First-principles data

Q: What does r2SCAN+rVV10 give for SrZrN2 (strontium zirconium nitride) (R-3m)?
A: The static dielectric constant ε_0 is 136.7.

Task: estimate the r²SCAN result for SrAlTcO6 (strontium aluminum technetium oxide) (P312).
Answer: mean atomic volume 13.0 Å³ per atom

Q: What does r2SCAN+rVV10 give for CsAgZnTe2 (cesium silver zinc telluride) (Cmme)?
A: The mean atomic volume is 33.9 Å³ per atom.

Task: estimate the PBE result for ScRh6P4 (scandium rhodium phosphide) (P-6m2).
Answer: mean atomic volume 14.1 Å³ per atom

Task: estimate the PBEsol result for Cd2B5O9I·H2O (P1).
Answer: ρ 4.45 g/cm³

Q: What does r²SCAN give for CsSbAsF7 (P-1)?
A: The ρ is 3.96 g/cm³, the signed distance to the hull of all other phases (positive above) is 28 meV/atom and the atomization energy per atom is 3.76 eV/atom.

Task: estimate the r2SCAN+rVV10 result for InGa3O6 (indium gallium oxide) (Cm).
Answer: mean atomic volume 11.3 Å³ per atom

Q: What does PBE give for LiBa2Bi3 (I4mm)?
A: The ρ is 7.11 g/cm³, the signed distance to the hull of all other phases (positive above) is 64 meV/atom, the atomization energy per atom is 2.87 eV/atom and the DOS at E_F is 0.59 per eV per atom.